Computed values

PW91 gives InAuYMg (F4̄3m) (remark: doubtful: it includes the strain energy of another functional's geometry) an E_f of -0.6 eV atom⁻¹.
PET-OMat-S (machine-learned potential) predicts that Nd2Zn3Tl3 (Pmmm) (-1.6% biaxial strain in the (010) plane) has an atomic volume of 24 Å3/atom.
PET-OMat-S (machine-learned potential) gives Cd₄TeSe₃ (P4̄3m) (lattice fixed to that of Hg₄TeSe₃) (remark: without LO-TO splitting) an ω_max(Γ) of 154 cm-1.
DFT-PBE gives PbSnSrBaO₆ (Pmm2) an electronic DOS in a window of about ±0.2 eV centered on the Fermi energy of 0.051 states/eV per atom.